Computed values

## niobium (Nb) (Im-3m, no. 229), (001)[100] shear loading, all other σij = 0
RPBE results
τ_true at shear strain γ = 21%: 8.33 GPa
τ_true at shear strain γ = 24.5%: 10.5 GPa
τ_true at shear strain γ = 28%: 12.2 GPa
τ_true at shear strain γ = 29.8%: 12.7 GPa

## aluminum nitride (AlN) (P63mc, no. 186), periodically ordered alloy containing 1 Y_Al per 2 Al lattice sites, WZ, AlYN2 cell, P3m1, net charge 0, full Y (0001) planes, pure shear on the (10-10)[-12-10] slip system, other σij relaxed
r²SCAN results
τ_true at shear strain γ = 15.7%: 5.44 GPa
τ_true at shear strain γ = 17.5%: 5.36 GPa
τ_true at shear strain γ = 21%: 4.35 GPa